{"formula": "amorphous oxide of In and Ga in the atomic ratio 1:5", "case": "O atom (neighbours Ga at 1.83 Å (which has 4 O), Ga at 1.88 Å (4 O), Ga at 1.92 Å (4 O); 2.42 Å from the defect) at an O vacancy (charge +2; the missing O was bonded to 3 Ga; nearest metals Ga at 2.2 Å, Ga at 2.6 Å, Ga at 2.9 Å, Ga at 3.1 Å and Ga at 3.1 Å)", "xc": "r²SCAN with a full core hole", "remark": "such values missed their lab check; a learned potential made the glass", "O K-edge NEXAFS onset shift referenced to the same atom without the defect [eV]": 0.22, "O K-edge XAS centroid shift vs. the same atom in the defect-free structure [eV]": 0.00}
{"formula": "clean a-Al₂O₃ slab", "case": "O atom (in CH3O; bonded to C, and to Al of the surface; accepting an H bond from O) of reacted MeOH (split into CH3O (on Al) and H (on O)), coverage 0.90 per nm²", "xc": "r²SCAN ΔSCF on r²SCAN+rVV10 geometries", "remark": "one small patch, and a learned potential made the glass; other products may be lower", "O 1s binding energy (referenced to the vacuum level of the adsorbate-free surface, calibrated to one measured line) [eV]": 537.28, "E_B(O 1s) − E_B(substrate O 1s) [eV]": 0.41, "initial-state contribution to the substrate-referenced oxygen 1s binding-energy shift [eV]": -0.11, "final-state term of ΔE_B(O 1s) relative to the substrate peak [eV]": 0.52}
{"formula": "Ca-doped wurtzite Zn₀.₆₇Mg₀.₃₃O with Ca on 4.17% of cation sites", "case": "stress-free, one quasi-random Zn30Mg16Ca2O48 cell, uniform polarization reversal through the layered hexagonal structure", "xc": "HSE06 on r²SCAN+rVV10 geometries", "remark": "not checked against measurements", "polarization switching barrier [meV per formula unit]": 64.9}
{"formula": "F at the [1̄11] Σ13 (431) symmetric tilt grain boundary in fcc Cu", "case": "one solute atom per 0.98 nm²", "xc": "RPBE", "remark": "only its sign in r2SCAN was checked against measurements", "Rice-Wang change in work of separation per solute atom, solute at its most stable site on either fracture surface (negative if embrittling) [eV]": -1.46}
{"formula": "(100) surface of molybdenum, initially bare, with 2.5 chlorine atoms added per square nanometer", "case": "recoil ejection of Cl from the surface, kick along the outward normal to the Cl atom, which has 2 Cl-Mo bonds to the surface and is outermost, 0.79 nm² cell at 0 K", "xc": "r2SCAN", "mean chlorine-molybdenum bond length to the surface before the kick [Å]": 2.50, "pre-recoil Bader charge Q_B of the Cl that receives the kick [e]": -0.61, "average Bader charge on the bonded Mo neighbours prior to recoil [e]": 0.22}
{"formula": "amorphous SiO_x network with stoichiometry x = 1.75 (represented by Si₄₀O₇₀)", "case": "reaction Si-Si + NH3 → Si-NH2 + H-Si of one molecule with one Si-Si bond, at one 2.37 Å bond picked for a low transition state, with the attacked Si bonded to 2 O and 2 Si, and the leaving Si to 3 O and 1 Si at angles of 103°, 112° and 117° to the bond", "xc": "transition-state theory on r²SCAN+rVV10", "remark": "not checked against measurements; the glass is a bond-switching model; other bonds change too; no tunnelling or back reaction", "log10 of the pre-exponential factor in s⁻¹ at 900 °C, including the zero-point contribution": 13.7}
{"formula": "gas-phase reaction of Hf(N(CH₃)₂)4 with SiH₂Cl₂ to form Hf(N(CH₃)₂)3(SiHCl₂) and HN(CH₃)₂", "xc": "PW6B95-D3(BJ)//ωB97X-D3(BJ)", "remark": "not checked against measurements; part of the path wasn't followed, so the barrier may be higher", "singlet TS enthalpy at 298 K with respect to the isolated reactants (step 2 of 2) [kJ/mol]": 23.2}
{"formula": "α-quartz-type SiO₂(101̄0) with a vicinal silanol density of 7.6 per nm²", "case": "reacted HNMe2 (turned into C2H8N (with H from the slab, with no bond to the surface)), coverage 0.76 per nm²", "xc": "r²SCAN on r²SCAN+rVV10 geometries", "remark": "other products may be lower", "change in the vacuum energy level from the adsorbate-free to the adsorbate-covered surface [eV]": -1.15}
{"formula": "the reaction C6H6* → cyclo[CCHCHCHCHCH]* + H* on Si-terminated tetragonal WSi2(112) precovered with 14.5 Si per nm²", "case": "1.24 nm² cell", "xc": "harmonic transition-state theory on optB88-vdW//rev-vdW-DF2", "remark": "the same calculation in rev-vdW-DF2 missed its lab check on clean surfaces' barriers; the search may have missed a lower arrangement of the layer", "log10 of the reactive sticking coefficient at 300 °C": -3.7}
{"formula": "cubic scandium sesquioxide", "case": "N substituting for O paired with F substituting for O, charge 0, C1 symmetry, atom: the defect's F, with 4 Sc as neighbours", "xc": "r2SCAN", "largest eigenvalue of the on-site force-constant matrix (all other atoms held fixed) [eV/Å²]": 11.0, "second-largest eigenvalue of the single-atom Hessian (all other atoms frozen) [eV/Å²]": 5.76, "self-force constant along the softest principal axis with the rest of the lattice frozen [eV/Å²]": 4.02}
{"formula": "amorphous oxide of In and Ga in the atomic ratio 2:1", "case": "O atom (bonded to 1 In and 2 Ga; 3.37 Å from the defect) at an O vacancy (charge +2; the missing O was bonded to 2 In and 2 Ga; nearest metals In at 2.1 Å, Ga at 2.2 Å, In at 2.2 Å, Ga at 2.5 Å and Ga at 3.7 Å)", "xc": "r2SCAN", "remark": "not checked against measurements; a learned potential made the glass; without the cell's charged background, about 0.2 eV higher per unit of positive charge; with the core hole its sign may differ", "initial-state chemical shift of the O 1s binding energy from its mean in the defect-free film [eV]": 0.27, "initial-state oxygen 1s core-electron binding energy minus that of the same atom without the defect [eV]": 0.32}
{"formula": "MgO", "sg": "Fm-3m", "case": "Hg on Mg's site, charge -1, spin 1/2, about Oh symmetry, nucleus: Mg with 6 O at 2.10 to 2.11 Å, 5.15 Å from the atom with the most spin, mean of 24 alike", "xc": "r²SCAN on HSE06 geometries", "remark": "the isotropic part lacks core polarization", "isotropic hyperfine constant a(²⁵Mg) [MHz]": -0.57, "anisotropic ²⁵Mg hyperfine coupling constant b (A∥ = a + 2b) [MHz]": -0.03}
{"formula": "NiSi₂ by thermal atomic layer deposition, NiCp(NO), SiH₂I₂ (AB sequence), on Si-terminated NiSi₂(111)", "case": "doses: 10 Pa for 2 s then 100 Pa for 10 s, with 5 s purges", "xc": "a mean-field microkinetic model on rev-vdW-DF2 (worse than guessing on published processes)", "remark": "this model missed its lab check; growth from the precursor alone may be false; the model has no sink for the precursor's carbon, so any that stays limits growth; some by-products' volatility is assumed; saturation is unsure, as dense layers rebuild the surface; no growth of NiSi2, with solid SiO2 favoured; that may be false, as this functional puts deposition too far uphill", "net Si GPC at 400 °C [atoms/nm²]": 0.00}
{"formula": "intermediate in the gas-phase exchange of ligands between ReCl₅ and AlI₃ to give ReCl₄I and AlClI₂", "case": "triplet, with both the old and the new bonds", "xc": "ωB97X-D3(BJ)", "aluminum–chlorine distance for the bond that the reaction forms [Å]": 2.24, "Mayer bond order (MBO) of the Al–Cl bond created during the reaction": 0.75}
{"formula": "an N vacancy with added F near the interface of Si3N4 on the polar faces of GaN", "case": "1.4 Å into the GaN from interface 1, the Ga face, (0001), of GaN against Si3N4", "xc": "HSE06", "remark": "one site in one model; not checked against measurements", "energy released on binding a free F atom, with the defect in charge state +2 both before and after [eV]": 6.18, "energy released on binding a free F atom, with the defect in charge state +1 both before and after [eV]": 3.60, "energy released on binding a free F atom, with the defect in charge state 0 both before and after [eV]": 4.31, "binding energy relative to an isolated F atom (positive if bound) with the Fermi level at the valence band maximum of GaN [eV]": 5.65, "binding energy with respect to free atomic fluorine for a mid-gap Fermi level in GaN (positive means favourable) [eV]": 4.93}
{"formula": "6-layer stack of BN in Ab Bc Ab Ca Ab Bc stacking", "case": "sites lettered from the bottom, anions in capitals", "xc": "HSE06 on r²SCAN+rVV10 geometries", "remark": "not checked against measurements", "layer-projected weight of the conduction band minimum (CBM) on layer 5 from the bottom [%]": 14, "layer-projected weight of the conduction band minimum (CBM) on layer 6 from the bottom [%]": 9}
{"formula": "baddeleyite-type hafnium(IV) oxide", "case": "Nb substituting for Hf paired with Mg substituting for Hf, charge -2, spin 1/2, about C1 symmetry, nucleus: Hf with 7 O at 2.05 to 2.25 Å, 3.39 Å from the atom with the most spin", "xc": "PBEsol on HSE06 geometries", "remark": "hardly checked against measurements for such a metal; the isotropic part lacks core polarization", "¹⁷⁷Hf isotropic hyperfine parameter a_iso [MHz]": 3.93, "¹⁷⁷Hf anisotropic hyperfine parameter b (A∥ = a + 2b) [MHz]": 0.71}
{"formula": "zinc blende gallium monophosphide", "sg": "F4̄3m", "case": "Re substituting for Ga, net spin 0 μB at charge 0 and 1 μB at charge -1", "xc": "DD-r²SCAN", "remark": "from an extrapolated curve; such barriers missed their lab check, and real ones can be far lower", "classical electron capture barrier at charge 0 from the configuration coordinate diagram [eV]": 0.24}
{"formula": "a single Pb adatom on bare InP(110)", "xc": "transition-state theory on rev-vdW-DF2 with r²SCAN+rVV10's prefactor", "remark": "the same calculation in r2SCAN+rVV10 missed its lab check on barriers", "adatom hop rate per path along the easy diffusion direction at 25 °C [s⁻¹]": 160000, "adatom hop rate per path along the easy diffusion direction at 100 °C [s⁻¹]": 4e+06, "adatom hop rate per path along the easy diffusion direction at 250 °C [s⁻¹]": 1.6e+08, "adatom hop rate per path along the easy diffusion direction at 400 °C [s⁻¹]": 1.2e+09}
{"formula": "perovskite SrHfO3 with 2 K for Sr and 1 O vacancy in 8 formula units", "case": "lowest arrangement found, stress-free, space group Pm, pseudocubic axes a ≤ b ≤ c, single domain at 0 K and fixed strain", "xc": "r²SCAN+rVV10 with PBEsol's Born charges and ε∞", "remark": "not checked against measurements", "ε_r along a between E = −1 and +1 MV/cm": 26.3, "change in a-axis polarization from 0 to 1 MV/cm for the field polarity with the smaller response [μC/cm²]": 2.22, "stored energy density ∫E dP from 0 to 1 MV/cm along a, in the stiffer sense [J/cm³]": 1.10, "field-induced polarization along a at 1 MV/cm (softer sense) [μC/cm²]": 2.26, "stored energy density ∫E dP from 0 to 1 MV/cm along a, in the softer sense [J/cm³]": 1.13}
{"formula": "amorphous oxide of In and Zn in the atomic ratio 2:1", "case": "In atom (bonded to 6 O at 2.12 to 2.28 Å), defect-free, quenched sample 4", "xc": "r2SCAN", "remark": "such values missed their lab check, which had only other elements; a learned potential made the glass", "¹¹⁵In nuclear quadrupole coupling constant (C_Q) [MHz]": 134, "quadrupolar asymmetry parameter η_Q": 0.51}
{"formula": "InGaZnO4 (R3m) with Zr on 4% of the Zn sites (4.9×10²⁰ cm⁻³)", "case": "crystal with Ga and Zn in separate layers, periodic array of neutral dopants, at the undoped r2SCAN lattice, no spin-orbit coupling", "xc": "TASK on r²SCAN geometries", "remark": "not checked against measurements", "E_F relative to the CB edge (undoped host, equal number of excess electrons, jellium countercharge) [eV]": 1.061}
{"formula": "amorphous SiO_x network with stoichiometry x = 1.5 (represented by Si₄₄O₆₆)", "case": "reaction Si-O + HCl → Si-Cl + H-O of one molecule with one Si-O bond, mean over 2 typical bonds", "xc": "r²SCAN on r²SCAN+rVV10 geometries", "remark": "barely checked against measurements; the glass is a bond-switching model; probably about 0.2 eV too low, to judge by coupled cluster on molecules; at some sites the attacked bond doesn't fully break", "E_TS (vs. free gas + empty glass) [eV]": 1.68, "transition-state energy above the molecule's lowest state beside the bond [eV]": 1.39}
{"formula": "AlAs (space group F-43m) doped with 6.8×10²⁰ cm⁻³ C occupying 3.12% of the As sublattice", "case": "periodic array of neutral dopants, at the undoped r2SCAN lattice, no spin-orbit coupling", "xc": "HSE06 on r²SCAN geometries", "remark": "not checked against measurements", "E_V − E_F [eV]": 0.138, "height of the conduction-band minimum (CBM) above the Fermi energy [eV]": 2.170}
{"formula": "thermal ALD of CuAl2 on Al/Cu-terminated θ-CuAl2(101) from Cu(P(CH3)3)Cp, then Al(C2H5)3", "case": "doses: 10 Pa for 2 s then 100 Pa for 10 s, with 5 s purges", "xc": "a mean-field microkinetic model on r²SCAN+rVV10//rev-vdW-DF2 (worse than guessing on published processes)", "remark": "this model missed its lab check; the precursor already loosens a ligand as it lands; the model has no sink for the precursor's carbon, so any that stays limits growth; saturation is unsure, as dense layers rebuild the surface; no growth of CuAl2, with solid C favoured; that may be false, as this functional puts deposition too far uphill", "net Al GPC at 100 °C [atoms/nm²]": 0.00, "net Cu GPC at 100 °C [atoms/nm²]": 0.040, "net Al GPC at 400 °C [atoms/nm²]": 0.00, "net Cu GPC at 400 °C [atoms/nm²]": 0.00}
{"formula": "grain boundary diffusion of Ar along the Σ5 (310)[001] symmetric tilt grain boundary in fcc Rh", "xc": "RPBE", "remark": "the same calculation in r2SCAN missed its lab check", "[001] diffusion activation energy, migration plus any defect formation [eV]": 2.02, "[13̄0] diffusion activation energy, migration plus any defect formation [eV]": 2.16}
{"formula": "3C-carborundum", "case": "In substituting for C, charge +1, 2 unpaired electrons", "xc": "r²SCAN + T-matrix", "remark": "not checked against measurements; the defect's scattering is probably a little low; a charged defect's resonance can depend on the cell's size; leaves out scattering by the defect's spin or reorientation; rough, as its electronic state depends on the k-points", "lowest resonance frequency in phonon scattering from the phase shifts, including broad resonances [THz]": 2.9}
{"formula": "vapor-phase conversion of IrCl₃ into IrH(OH)Cl₃ via H₂O oxidative addition", "xc": "r²SCAN-D4//ωB97X-D3(BJ)", "remark": "the same calculation in ωB97M-V missed its lab check on activation energies; strong spin-orbit coupling is left out", "enthalpy of activation at 298 K (triplet pathway, from separated reactants) [kJ/mol]": 18.1}
{"formula": "amorphous InGaZnO4 with 6.9 OH per nm²", "case": "band of the umbrella of CH3 bonded to C (one mode per cell) at the reacting site after the step O-H* + ZnEt2 → O-ZnEt* + C2H6, 1.2 nm² cell", "xc": "rev-vdW-DF2", "remark": "not checked against measurements; one small patch, and a learned potential made the glass; the product may have lower forms", "I_IR per cell (E ⊥ surface) [km/mol]": 2.6}
{"formula": "CpIr(COD)/O₂/CH₃OH thermal ALD process for Ir on Ir(111)", "case": "doses: 10 Pa for 2 s then 100 Pa for 10 s then 100 Pa for 10 s, with 5 s purges, cod: 1,5-cyclooctadiene", "xc": "a mean-field microkinetic model on rev-vdW-DF2 (worse than guessing on published processes)", "remark": "this model missed its lab check; the model has no sink for the precursor's carbon, so any that stays limits growth; no growth of Ir, with solid C favoured; that may be false, as this functional puts deposition too far uphill", "net Ir GPC at 100 °C [atoms/nm²]": 0.00, "net Ir GPC at 200 °C [atoms/nm²]": 0.00}
{"formula": "ruthenium monosilicide (RuSi)", "sg": "Pm3̄m", "case": "in shear on (123) along [-1-11], other stresses relaxed", "xc": "PBEsol", "remark": "not checked against measurements; in r2SCAN an instability sets in before the peak", "γ_eng at τ_peak [%]": 19.2}
{"formula": "near-interface O dangling-bond defect (O bonded to two Hf) with additional H in a-HfO₂/monolayer WS₂", "case": "1.5 Å into the amorphous HfO2 from interface 2", "xc": "HISS", "remark": "one site in one model; shallow levels aren't counted; a lower structure may be missing", "stable net charge for a Fermi energy anywhere between the band edges of the WS₂ monolayer [e]": 0.00}